Computed values

PET-OMat-S (machine-learned potential) predicts that NbTaVC3 (Imm2) has a bulk elastic modulus of 286 GPa.

PBEsol gives Al4As3P (P-43m) a bulk elastic modulus of 76 GPa.

PET-MAD-S 1.6 (machine-learned potential) predicts that B2GaAl2P5 (R3m) has a bulk elastic modulus of 100 GPa.

When NaF (Fm-3m) is measured, the bulk modulus is 46.5 GPa (rocksalt, 293 K). vdW-DF-cx gives rock-salt NaF (Fm-3m) a bulk elastic modulus of 41 GPa.

SevenNet-l3i5 (machine-learned potential) gives Sn2SiGeO8 (P1) a bulk elastic modulus of 19 GPa.

Experimentally, Mg2Si (Fm-3m) has a bulk modulus of 55 GPa (Voigt average from measured stiffnesses). WC predicts that antifluorite magnesium silicide has a bulk elastic modulus of 59 GPa.

EAM (force field) gives Mo3TaTi2 (Cmmm) a bulk elastic modulus of 187 GPa.

PET-OMat-S (machine-learned potential) gives AlGa3SbPAs2 (Pm) a bulk elastic modulus of 60 GPa.

PBE predicts that MoTaN2 (P63/mmc) has a bulk elastic modulus of 339 GPa.

MACE-MPA-0 (machine-learned potential) gives NiRuGe2 (P21) a bulk elastic modulus of 141 GPa.

PET-OMAD-S (machine-learned potential) gives Pb7MgS8 (P2/m) a bulk elastic modulus of 54 GPa.

PET-OMat-S (machine-learned potential) gives RuPt4 (Immm) a bulk elastic modulus of 249 GPa.

PET-MAD-S 1.6 (machine-learned potential) gives ZnHg2Te3 (Imm2) a bulk elastic modulus of 42 GPa.

MACE-MPA-0 (machine-learned potential) gives SiAs2O7 (P21/c) a bulk elastic modulus of 114 GPa.

PET-OMAD-S (machine-learned potential) predicts that Mo5W2 (C2/m) has a bulk elastic modulus of 270 GPa.

MACE-MPA-0 (machine-learned potential) gives Mg2ZnCd2O5 (Cm) a bulk elastic modulus of 100 GPa.

MACE-MPA-0 (machine-learned potential) predicts that ZnSn2MgO4 (P4/mmm) has a bulk elastic modulus of 101 GPa.

SevenNet-l3i5+D3(BJ) (machine-learned potential) predicts that NbTaNa2O6 (R3) has a bulk elastic modulus of 120 GPa.

As measured, Si (diamond, Fd-3m) has a bulk modulus of 99 GPa. WC gives hexagonal diamond silicon (P63/mmc) a bulk elastic modulus of 91 GPa.

r2SCAN predicts that CuIn3Y4 (Im-3m) has a bulk elastic modulus of 66 GPa.

PET-OMAD-S+D3(BJ) (machine-learned potential) predicts that In7As6Sb (I-4m2) has a bulk elastic modulus of 57 GPa.

PBE predicts that Mo2TaN3 (Pmm2) has a bulk elastic modulus of 337 GPa.

MEAM (force field) predicts that Ni3Pd2 (I4/mmm) has a bulk elastic modulus of 187 GPa.

PBEsol predicts that KCsS3 (Cmc21) has a bulk elastic modulus of 17 GPa.